First-principles data

We ran r²SCAN on a two-dimensional crystal of GeBi$_{2}$Te$_{4}$ (biaxial strain ε$_{∥}$ = +1%) (remark: doubtful) and found that its EA is 4.19 eV. We ran GGA-PBE on Al$_{2}$YLaO$_{6}$ (Imm2, orthorhombic) (+1.5% biaxial strain parallel to (001), zero out-of-plane strain) and found that its calculated minimum direct band gap is 4.242 eV. We ran HSE on a sheet of CdZnCl4 (on the lattice of MgZnCl4) and found that its EA is 2.78 eV. We ran GGA-PBEsol on InSc$_{4}$N$_{5}$ (Immm, orthorhombic) and found that its harmonic average of the effective mass of holes over crystal directions is 0.471 mₑ.